DFT results

Within r²SCAN, fluorine at a Σ7 (0001) twist boundary in hexagonal close-packed ruthenium (substituting for Ru, 0.75 solute atoms per nm²) is found to have a smallest distance between an fluorine atom and any ruthenium atom of 2.08 Å, a Bader charge on the fluorine solute of -0.72 e and a solute-induced expansion normal to the boundary (relative to the clean boundary) of 0.00 Å.
Within r²SCAN, migration of the F interstitial in RuO₂ (P4₂/mnm, No. 136) (at the highest saddle for diffusion in three dimensions, F next to 3 Ru and 4 O, host O displaced off the lattice sites) (remark: run without spin, though r2SCAN would give the crystal moments) is found to have a closest F-Ru contact of 2.01 Å, a closest F-O contact of 2.24 Å and an off-centre distance of fluorine from the closest ideal oxygen site (vacated) of 0.38 Å.